Simulation summary

When zinc metatitanate (Pnma) is calculated with DFT-PBEsol, the orientationally averaged effective hole mass (harmonic average) is 0.755 m0 and the median ħω of optical transitions is 4.889 eV.
We ran DFT (LDA) on a sheet of As4S3Te3 (-1.5% biaxial strain in its plane) and found that its orientationally averaged effective hole mass (harmonic average) is 0.269 m0, its ΔE vs. the undeformed cell is 2.942 meV atom⁻¹ and its average in-plane stress (tensile positive) is -1.250 N/m.
When C10H14O4Pt (P-1) (-0.8% biaxial strain in the (001) plane) is calculated with r2SCAN+rVV10 (remark: doubtful), the orientationally averaged effective hole mass (harmonic average) is 2.008 m0.
We ran WC on B2NP (Pmn2_1) (remark: doubtful: the gap is so narrow that the bands may be inverted) and found that its orientationally averaged effective hole mass (harmonic average) is 0.372 m0.
We ran PBEsol+D3 on Rb2GeClBr5 (I4mm) (+0.8% biaxial strain in the (001) plane) (remark: doubtful) and found that its orientationally averaged effective hole mass (harmonic average) is 1.305 m0.
We ran DFT-PBEsol on AcCd2BiO6 (R3) (remark: doubtful) and found that its orientationally averaged effective hole mass (harmonic average) is 2.426 m0.
We ran r2SCAN+SOC on CaPb3Ge2O8 (C2) (+1% uniaxial strain along [010], other dimensions held) (remark: doubtful) and found that its orientationally averaged effective hole mass (harmonic average) is 1.731 m0.
When MgZn2Cl6 (C2/m) (-1.5% biaxial strain in the (001) plane) is calculated with DFT-r2SCAN (remark: doubtful), the orientationally averaged effective hole mass (harmonic average) is 1.117 m0.
We ran DFT-r2SCAN on TlNO2 (P3121) (remark: doubtful) and found that its orientationally averaged effective hole mass (harmonic average) is 1.566 m0.
When C9H6AuClN3PS3 (P-1) (at 4 GPa) is calculated with r2SCAN+D4, the orientationally averaged effective hole mass (harmonic average) is 1.466 m0.
When delafossite ScCuO2 (R-3m) (+3% biaxial strain in the (0001) plane) is calculated with DFT-r2SCAN (remark: doubtful), the orientationally averaged effective hole mass (harmonic average) is 1.038 m0.
We ran r2SCAN+D3(BJ) on β-tellurium dioxide (+1.6% uniaxial strain along [001]) and found that its orientationally averaged effective hole mass (harmonic average) is 0.843 m0.